DFT (PBEsol) run on B1 Fe6 Hf2 (space group Fm3̄m) finished: density of states within about 0.2 eV of the Fermi level = 1.352 states/eV per atom, spin polarisation near the Fermi level = -44.64 %, largest spin moment on one atom = 0.871 μB
DFT-LDA run on Zr2IrNi3Si4 (space group P-4m2) finished: density of states within about 0.2 eV of the Fermi level = 0.405 states/eV per atom
rev-vdW-DF2 run on Se4 Ta1 Te2 Ti2 (space group P3m1), +2% biaxial strain in the (0001) plane (remark: doubtful: the average over energy may be far from the value at the Fermi level itself, and can even change the other way) finished: density of states within about 0.2 eV of the Fermi level = 0.861 states/eV per atom
rMS-RPBEl run on Ni1 Ru1 Si1 (space group P4/nmm), on the lattice of PtNiSi finished: density of states within about 0.2 eV of the Fermi level = 0.690 states/eV per atom, spin polarisation near the Fermi level = -30.13 %, largest spin moment on one atom = 1.035 μB
DFT-LDA run on GeSnS2Te2 (space group P-3m1) (remark: doubtful) finished: density of states within about 0.2 eV of the Fermi level = 0.477 states/eV per atom
MVS run on WC-type niobium mononitride, +3% shear strain between [11-20] and [1-100] finished: density of states within about 0.2 eV of the Fermi level = 0.061 states/eV per atom
rev-vdW-DF2 run on S2 Sn3 Te4 (space group P3m1), on the lattice of Zr3S2Te4 finished: density of states within about 0.2 eV of the Fermi level = 0.584 states/eV per atom
r2SCAN+SOC run on Ag1 In1 Ti6 (space group Pm3̄), at 1.5 GPa (remark: doubtful: the average over energy may be far from the value at the Fermi level itself, and can even change the other way) finished: density of states within about 0.2 eV of the Fermi level = 0.966 states/eV per atom